Simulation summary

Q: What does PBEsol+DMFT give for Cu2MnSiSe4 (I-42m) (-0.8% biaxial strain in the (001) plane)?
A: The long-time d-shell moment in the paramagnet (maximum over sites) is 4.816 μ_B and the maximum instantaneous local moment of a d shell is 4.836 μ_B.

Q: What does PBEsol+DMFT give for Mn2 Pb1 (P6_3/mmc)?
A: The long-time d-shell moment in the paramagnet (maximum over sites) is 3.509 μ_B and the maximum instantaneous local moment of a d shell is 3.656 μ_B.

Task: estimate the PBEsol+DMFT result for MnGa4 (Im-3m) (+1% biaxial strain in the (111) plane).
Answer: long-time d-shell moment in the paramagnet (maximum over sites) 0.714 μ_B, maximum instantaneous local moment of a d shell 2.033 μ_B and QP mass enhancement 1.757

Q: What does PBEsol+DMFT give for CrGe (chromium monogermanide) (P2_13) (biaxially strained by +1% in the (001) plane)?
A: The long-time d-shell moment in the paramagnet (maximum over sites) is 1.387 μ_B, the maximum instantaneous local moment of a d shell is 2.451 μ_B and the QP mass enhancement is 2.765.

Q: What does PBEsol+DMFT give for Fe2 Ga1 Pt2 (C2/m)?
A: The long-time d-shell moment in the paramagnet (maximum over sites) is 2.295 μ_B and the maximum instantaneous local moment of a d shell is 2.625 μ_B.

Q: What does PBEsol+DMFT give for Ag1 Co1 Sn2 (P-3m1)?
A: The long-time d-shell moment in the paramagnet (maximum over sites) is 0.205 μ_B, the maximum instantaneous local moment of a d shell is 1.378 μ_B and the QP mass enhancement is 1.279.

Q: What does PBEsol+DMFT give for Fe4PdPt3 (I4/mmm)?
A: The long-time d-shell moment in the paramagnet (maximum over sites) is 2.717 μ_B and the maximum instantaneous local moment of a d shell is 2.900 μ_B.

Task: estimate the PBEsol+DMFT result for S2 Te2 Ti1 W1 (P-6m2).
Answer: long-time d-shell moment in the paramagnet (maximum over sites) 0.167 μ_B, maximum instantaneous local moment of a d shell 1.450 μ_B and QP mass enhancement 1.100

Q: What does PBEsol+DMFT give for ordered ScW0.5Mo0.5 (P4mm)?
A: The long-time d-shell moment in the paramagnet (maximum over sites) is 0.073 μ_B, the maximum instantaneous local moment of a d shell is 1.729 μ_B and the QP mass enhancement is 1.023.

Task: estimate the PBEsol+DMFT result for Mn3Si (Fm-3m) (-1.2% uniaxial strain along [001]).
Answer: long-time d-shell moment in the paramagnet (maximum over sites) 2.188 μ_B and maximum instantaneous local moment of a d shell 2.676 μ_B

Task: estimate the PBEsol+DMFT result for Cr1 F5 Rb2 (P4/mmm) (biaxially strained by +4.5% in the (001) plane, cell otherwise fixed).
Answer: long-time d-shell moment in the paramagnet (maximum over sites) 2.925 μ_B and maximum instantaneous local moment of a d shell 3.008 μ_B

Q: What does PBEsol+DMFT give for Ag1 Nb1 Ti1 W1 (Pmmm)?
A: The long-time d-shell moment in the paramagnet (maximum over sites) is 0.156 μ_B, the maximum instantaneous local moment of a d shell is 1.748 μ_B and the QP mass enhancement is 1.115.